Computed values

Task: estimate the r2SCAN result for a (100)-oriented surface of CaLa2Ni2 (No. 65) (4.1 Å thick film).
Answer: mean distance to the nearest neighbour 2.644 Å, distance between the film's outermost nuclei 3.310 Å and shortest distance between two atoms 2.411 Å

Task: estimate the HSE06 result for a (001)-oriented surface of orthorhombic strontium stannate (No. 62) (11.4 Å thick film).
Answer: mean distance to the nearest neighbour 2.110 Å, distance between the film's outermost nuclei 10.56 Å and shortest distance between two atoms 1.938 Å

Q: What does PBEsol give for a (110)-oriented surface of TiMnRuSn (No. 216) (8.7 Å thick film)?
A: The mean distance to the nearest neighbour is 2.524 Å, the distance between the film's outermost nuclei is 7.285 Å and the shortest distance between two atoms is 2.335 Å.

Task: estimate the r2SCAN result for a (010)-oriented surface of SrZnSb2 (No. 62) (10.9 Å thick film).
Answer: mean distance to the nearest neighbour 2.930 Å, distance between the film's outermost nuclei 9.252 Å and shortest distance between two atoms 2.596 Å

Task: estimate the HSE06+D3 result for a sheet of As2O3 (P21) (1 layer).
Answer: mean distance to the nearest neighbour 1.781 Å, height between the outermost atoms 2.117 Å, lattice constant a 4.624 Å and lattice constant b 8.235 Å

Q: What does PBEsol give for a (10-10)-oriented surface of FeCo5 (No. 164) (13.6 Å thick film)?
A: The mean distance to the nearest neighbour is 2.396 Å, the distance between the film's outermost nuclei is 11.47 Å and the shortest distance between two atoms is 2.389 Å.

Q: What does r2SCAN give for the (11-20) surface of SrCaZn2Si2 (P-3m1) (4.2 Å film)?
A: The mean distance to the nearest neighbour is 2.637 Å, the distance between the film's outermost nuclei is 3.719 Å and the shortest distance between two atoms is 2.409 Å.

Task: estimate the r2SCAN result for a (100)-oriented surface of Pb3S2Se (No. 71) (6.3 Å thick film).
Answer: mean distance to the nearest neighbour 2.904 Å, distance between the film's outermost nuclei 4.289 Å and shortest distance between two atoms 2.871 Å

Task: estimate the PBEsol result for a (001)-oriented surface of Au5Sn4 (No. 87) (8.1 Å thick film).
Answer: mean distance to the nearest neighbour 2.709 Å, distance between the film's outermost nuclei 7.412 Å and shortest distance between two atoms 2.673 Å

Q: What does PBEsol give for a (110)-oriented surface of Co2Ni2GeSi3 (No. 42) (11.0 Å thick film)?
A: The mean distance to the nearest neighbour is 2.308 Å, the distance between the film's outermost nuclei is 9.102 Å and the shortest distance between two atoms is 2.224 Å.

Q: What does r2SCAN give for a (010)-oriented surface of CoPTe (No. 29) (5.8 Å thick film)?
A: The mean distance to the nearest neighbour is 2.302 Å, the distance between the film's outermost nuclei is 4.372 Å and the shortest distance between two atoms is 2.201 Å.

Task: estimate the r2SCAN result for a (110)-oriented surface of Zr4Al (No. 87) (5.0 Å thick film).
Answer: mean distance to the nearest neighbour 2.869 Å, distance between the film's outermost nuclei 3.397 Å and shortest distance between two atoms 2.861 Å